Computed values

We ran HSE06 on trigonal Ce2N2Se (11-20) in P-3m1 (film thickness 7.8 Å) and found that its specific surface energy is 1.0 J/m2.
We ran WC on cubic ScZrRu2 (1 1 0) in Fm-3m (film thickness 4.5 Å) (remark: doubtful: it includes the strain energy of another functional's geometry) and found that its specific surface energy is 2.2 J/m2.
We ran rev-vdW-DF2 on orthorhombic SrAs (1 0 0) in Immm (film thickness 6.9 Å) (remark: doubtful: it includes the strain energy of another functional's geometry) and found that its specific surface energy is 0.8 J/m2.
We ran PBEsol on tetragonal TiRh2Al3 (1 1 0) in P4/mmm (film thickness 8.3 Å) and found that its specific surface energy is 2.0 J/m2.
When monoclinic Sc5Co2 (0 0 1) in C2/c (film thickness 6.3 Å) is calculated with r2SCAN, the specific surface energy is 1.5 J/m2.
When monoclinic Cs4RhO4 (0 1 0) in C2/m (film thickness 9.9 Å) is calculated with PBEsol+SOC (remark: doubtful: it includes the strain energy of another functional's geometry), the specific surface energy is 0.4 J/m2.
When tetragonal Fe4Co3 (1 0 1) in I4/mmm (film thickness 8.3 Å) is calculated with optPBE-vdW (remark: doubtful: it includes the strain energy of another functional's geometry), the specific surface energy is 2.7 J/m2.
When monoclinic ordered CoSn0.5Ge0.5 (0 1 0) in P21/c (film thickness 9.4 Å) is calculated with MACE-MPA-0 (machine-learned potential), the specific surface energy is 1.4 J/m2.
We ran HSE06 on tetragonal Mg3BN3 (1 1 0) in P4/mmm (film thickness 10.9 Å) and found that its specific surface energy is 0.8 J/m2.
When the (10-10) surface of ScPd4Ga2Al in R-3m (5.1 Å film) is calculated with r2SCAN, the specific surface energy is 1.3 J/m2.
We ran HSE06 on monoclinic SrOsO3 (0 0 1) in C2/m (film thickness 16.4 Å) (remark: doubtful: it includes the strain energy of another functional's geometry) and found that its specific surface energy is 0.7 J/m2.
When monoclinic ordered In0.5Al0.5Se (0 1 0) in Cc (film thickness 8.7 Å) is calculated with LDA (remark: doubtful: it includes the strain energy of another functional's geometry), the specific surface energy is 0.3 J/m2.